zinc blende Al0.75Sc0.25N with Zn on 6.25% of the cation sites and compensating vacancies on 2.08% of the N sites, stress-free, one quasi-random Al33Sc12Zn3N47 cell by r2SCAN+rVV10 (remark: not checked against measurements) → energy relative to the wurtzite phase 97.0 meV per formula unit
rs-AlN with 16.7 cation% Ca and 8.33 cation% Ta, cell and ions relaxed to zero stress, single Al36Ca8Ta4N48 SQS cell by HSE06 on r2SCAN+rVV10 geometries (remark: the same calculation in r2SCAN+rVV10 missed its lab check) → energy relative to the wurtzite phase 267.1 meV per formula unit
rocksalt (RS) Al0.67Sc0.33N supercell with substitutional doping of 2.08 Mg per 100 cations and 2.08 O per 100 anions, cell and ions relaxed to zero stress, single Al31Sc16MgN47O SQS cell by LDA (remark: the same calculation in r2SCAN+rVV10 missed its lab check) → energy relative to the wurtzite phase -1.4 meV per formula unit
rock-salt phase of Al0.75Sc0.25N containing 18.8 at.% Zn (cation basis) with a compensating N-site vacancy fraction of 6.25%, cell and ions relaxed to zero stress, single Al27Sc12Zn9N45 SQS cell by r2SCAN (remark: the same calculation in r2SCAN+rVV10 missed its lab check) → energy relative to the wurtzite phase 129.4 meV per formula unit
Y-substituted Ga0.75Sc0.25N in the layered hexagonal phase, kept flat, with Y at 16.7% cation-site occupancy, cell and ions relaxed to zero stress, single Ga28Sc12Y8N48 SQS cell by PBEsol (remark: not checked against measurements) → energy relative to the wurtzite phase 142.9 meV per formula unit
zinc blende GaN doped with 4.17% Gd on the cation sites, cell and ions relaxed to zero stress, single Ga46Gd2N48 SQS cell by r2SCAN+rVV10 (remark: not checked against measurements) → energy relative to the wurtzite phase 19.8 meV per formula unit
layered hexagonal (held flat) Al0.75Sc0.25N with Ge on 6.25% of the cation sites and compensating vacancies on 2.08% of the cation sites, stress-free, one quasi-random Al32Sc12Ge3N48 cell by HSE06 on r2SCAN+rVV10 geometries (remark: not checked against measurements) → energy relative to the wurtzite phase 136.4 meV per formula unit
zinc blende GaN doped with 12.5% Sc on the cation sites, cell and ions relaxed to zero stress, single Ga42Sc6N48 SQS cell by HSE06 on r2SCAN+rVV10 geometries (remark: not checked against measurements) → energy relative to the wurtzite phase 34.0 meV per formula unit
Hf-substituted Al0.67Sc0.33N in the zinc blende structure, 12.5% of cation sites, charge-balanced by empty cation sites (4.17% of cation sites), cell and ions relaxed to zero stress, single Al24Sc16Hf6N48 SQS cell by HSE06 on r2SCAN+rVV10 geometries (remark: not checked against measurements) → energy relative to the wurtzite phase 198.4 meV per formula unit
Zn/Ti co-doped zinc-blende AlN (4.17% Zn and 4.17% Ti, as fractions of cation sites), cell and ions relaxed to zero stress, single Al44Zn2Ti2N48 SQS cell by LDA (remark: not checked against measurements) → energy relative to the wurtzite phase 51.7 meV per formula unit
Zn/Si co-doped zinc-blende GaN (25% Zn and 25% Si, as fractions of cation sites), cell and ions relaxed to zero stress, single Ga24Zn12Si12N48 SQS cell by LDA (remark: not checked against measurements) → energy relative to the wurtzite phase -5.4 meV per formula unit
rock salt Al0.75Sc0.25N with Be on 4.17% of the cation sites and O on 4.17% of the anion sites, stress-free, one quasi-random Al34Sc12Be2N46O2 cell by HSE06 on r2SCAN+rVV10 geometries (remark: the same calculation in r2SCAN+rVV10 missed its lab check) → energy relative to the wurtzite phase 177.6 meV per formula unit